DFT results

[r2SCAN] non-crystalline In-Zn oxide of metal composition In:Zn = 2:1, In atom (bonded to 5 O; 3.06 Å from the defect) at interstitial H (charge +1; as a hydroxyl; nearest metals In at 2.6 Å, Zn at 2.6 Å, In at 2.7 Å, In at 3.1 Å and In at 3.2 Å) (remark: such values missed their lab check, which had only other elements; a learned potential made the glass; includes a lasting rearrangement of the glass): C_Q(¹¹⁵In) = 262 MHz, electric-field-gradient (EFG) asymmetry η = 0.63
[LAK on r2SCAN geometries] amorphous In-Ga-Zn oxide (In:Ga:Zn = 2:1:1), In atom (bonded to 5 O at 2.10 to 2.23 Å), defect-free, quenched sample 1 (remark: such values missed their lab check, which had only other elements; a learned potential made the glass; the sign means little, as η is near 1): C_Q(¹¹⁵In) = 43 MHz